DFT results

At the r2SCAN+rVV10//rev-vdW-DF2 level, atomic scandium adsorbed as a layer on Al/Sc-terminated Al$_3$Sc(111) (supercell area of 1.16 nm²) (remark: not checked against measurements; lies above a mixture of thinner and denser layers in rev-vdW-DF2; may include the slab's own magnetism; the program warned about an electronic state) shows an average formation energy per adsorbate at a coverage of 3.4 nm⁻², relative to bulk Sc of 0.20 eV and an average formation energy per adsorbate at a coverage of 5.2 nm⁻², relative to bulk Sc of 0.18 eV.